Calculated properties

CsLiMgS2 [I-4m2], (100) surface, 8.3 Å film / HSEsol / CBM depth below vacuum 1.79 eV
Sr2CN2F2 [No. 164], (11-20) surface, 4.0 Å thick / optB88-vdW / CBM depth below vacuum 1.76 eV
Sr2In2O5 [No. 12], (100) surface, 4.8 Å thick / HSE06 / CBM depth below vacuum 2.23 eV
AgHS [No. 39], two-dimensional structure, number of layers: 2 / rVV10 / CBM depth below vacuum 3.57 eV
YBiO2I2, Se substituting for I (next to 1 Bi, 4 I, 4 O and 4 Y) in a sheet, 1 in 8 / HSE06 (remark: doubtful) / CBM depth below vacuum 6.04 eV
Ag2SnSSe2 [Cmc21], (010) surface, 10.9 Å film / LDA / CBM depth below vacuum 5.06 eV
CuBiSF2 [No. 63], (110) surface, 3.7 Å thick / AM05 / CBM depth below vacuum 3.21 eV
ordered Cd0.8Zn0.2S0.8Se0.2 [No. 44], (010) surface, 4.1 Å thick / HSE03+SOC / CBM depth below vacuum 3.50 eV
ordered W0.5Mo0.5Se0.5Te1.5, two-dimensional structure / HSE06 (remark: doubtful) / CBM depth below vacuum 3.85 eV
monoclinic ScOF, (010) surface, 5.1 Å thick / LDA / CBM depth below vacuum 1.49 eV
RbNaHgF6 [P312], (11-20) surface, 8.8 Å film / r²SCAN / CBM depth below vacuum 7.77 eV
Al2B2P3As [P3m1], (11-20) surface, 8.8 Å film / r²SCAN / CBM depth below vacuum 4.18 eV
β-NaFeO2-type LiInS2, (100) surface, 3.4 Å thick / PBEsol / CBM depth below vacuum 3.76 eV
In3P2As [No. 186], (10-10) surface, 7.3 Å thick / r²SCAN / CBM depth below vacuum 3.93 eV
Si7C [No. 121], (100) surface, 5.2 Å thick / LDA / CBM depth below vacuum 4.39 eV
GaBNP [C2/m], sheet, 2 layers / HSE06+D3 / CBM depth below vacuum 3.65 eV